First-principles data

When Sn5Sb6 (R-3m) is calculated with RPBE (remark: on (0001)), the E_pzc from RPBE is -0.46 V and the double-layer capacitance (RPBE) is 17.0 μF/cm².

When Nb3SeS4 (P-6m2, No. 187) is calculated with RPBE (remark: on (0001)), the E_pzc from RPBE is 1.09 V and the double-layer capacitance (RPBE) is 10.8 μF/cm².

When PtTe (P4/nmm) is calculated with RPBE (remark: on (201)), the E_pzc from RPBE is -0.29 V and the double-layer capacitance (RPBE) is 13.9 μF/cm².

We ran RPBE on Au6AlSe2 (P21/m) (remark: on (001)) and found that its E_pzc from RPBE is 1.11 V and its double-layer capacitance (RPBE) is 14.4 μF/cm².

When ordered CuSe0.25S0.75 (P4mm, No. 99) is calculated with RPBE (remark: on (101)), the E_pzc from RPBE is 0.49 V and the double-layer capacitance (RPBE) is 13.8 μF/cm².

When Pd2Ag3 (Immm, No. 71) is calculated with RPBE (remark: on (001)), the E_pzc from RPBE is -0.58 V and the double-layer capacitance (RPBE) is 17.7 μF/cm².

When Sn2O2Br (I4/mmm, No. 139) (face: (0 0 1)) is calculated with RPBE (remark: on (001)), the E_pzc from RPBE is 0.32 V and the double-layer capacitance (RPBE) is 14.1 μF/cm².

We ran RPBE on FeNiPt (Imm2, No. 44) (face: (1 1 0)) (remark: on (110)) and found that its E_pzc from RPBE is 0.12 V and its double-layer capacitance (RPBE) is 17.5 μF/cm².

When Sn5As6 (P-3m1, No. 164) is calculated with RPBE (remark: on (0001)), the E_pzc from RPBE is -0.31 V and the double-layer capacitance (RPBE) is 11.5 μF/cm².

When LiBi2Te4 (R-3m, No. 166) is calculated with RPBE (remark: on (0001)), the E_pzc from RPBE is 0.56 V and the double-layer capacitance (RPBE) is 13.7 μF/cm².

When MnCo (P4/nmm, No. 129) is calculated with RPBE (remark: on (001)), the E_pzc from RPBE is -1.43 V and the double-layer capacitance (RPBE) is 20.0 μF/cm².

When ordered CoRuGa0.5Al1.5 (P4/nmm, No. 129) is calculated with RPBE (remark: on (114)), the E_pzc from RPBE is -0.14 V and the double-layer capacitance (RPBE) is 18.3 μF/cm².

When Hg3Pd2Ir3Te6 (Cmcm) is calculated with RPBE (remark: on (001)), the E_pzc from RPBE is -0.19 V and the double-layer capacitance (RPBE) is 15.0 μF/cm².

We ran RPBE on Co3Ge2 (Pnma) (remark: on (001)) and found that its E_pzc from RPBE is 0.03 V and its double-layer capacitance (RPBE) is 16.0 μF/cm².

When AgBi2Te4 (C2/m, No. 12) is calculated with RPBE (remark: on (001)), the E_pzc from RPBE is 0.48 V and the double-layer capacitance (RPBE) is 14.2 μF/cm².

We ran RPBE on Co8Ge (Pmmn, No. 59) (remark: on (001)) and found that its E_pzc from RPBE is -0.49 V and its double-layer capacitance (RPBE) is 18.6 μF/cm².